Simulation summary

| Compound | Space group | System | Functional | Remark | Result |
|---|---|---|---|---|---|
| ThNI | - | sheet | DFT-PBEsol | - | electron affinity 3.28 eV |
| La4Pt6ZnHgSn8 | I-42m, #121 | - | DFT (r2SCAN) | doubtful: the cell and its end members may not have kept one structure | energy of mixing from La2Pt3ZnSn4 and La2Pt3HgSn4 in the P-4m2 structure -1.834 meV/atom |
| BaPt2As2(100) surface | I4/mmm, #139 | 6.7 Å thick layer | r2SCAN+SOC | - | work function 3.84 eV |
| Sr2CoNbO6 | Fm-3m, #225 | substitutional chlorine on the oxygen site (Cl_{O}), 1-in-24 replacement | r2SCAN+rVV10 | - | net spin moment of the cell 15 μB; largest spin moment on one atom 2.962 μB |